- Ba2ZrS4 (I4/mmm): vdW-DF3-opt2 net moment 0.0 μB/atom